Crystal & Symmetry & System & experiment & Functional & Result \\
\hline
hexagonal WN & P6̄m2, no. 187 & - & density 15940 kg/m³ (hexagonal), a = 2.893, c = 2.826 Å (hexagonal, WC type (Bh), possibly oxygen-containing) & GGA-PBE & calculated density 15.89 g/cm3; mean nearest-neighbour (NN) spacing 2.202 Å; length of lattice vector a 2.868 Å; unit-cell parameter c 2.902 Å; average W-site bond length (6 nearest neighbors) 2.202 Å \\
ZrTa2HfN4 & Cmmm & at 3 GPa & - & MACE-MPA-0 (machine-learned potential) & V/N 11 Å³ per atom \\
Pb2SnNbO6 & P4/mmm & - & - & LAK & average DOS within approximately ±0.2 eV of the Fermi level 0.464 states/eV per atom \\
NbTaLi₂O₆ & C2, no. 5 & +1% uniaxial deformation along [001], cell otherwise fixed & - & GGA-PBEsol & mean nearest-neighbour (NN) spacing 1.978 Å; shortest O nearest-neighbour distance 1.951 Å; maximum first-shell O–neighbour separation r_max 2.107 Å \\
MoTiN₂ & P3̄m1, no. 164 & 15 GPa & - & PET-MAD-S 1.6 (machine-learned potential) & V/N 9 Å³ per atom \\
HfSSe & - & sheet & - & PW91 & VBM depth below vacuum 5.8 eV \\
BiSr₃NaO₆ & R3̄c, no. 167 & - & - & MACE-MPA-0 (machine-learned potential) & V/N 16 Å³ per atom \\
Ru₂NF₂Cl & Pmmm, no. 47 & - & - & GGA-PBEsol & E_f -0.6 eV atom⁻¹ \\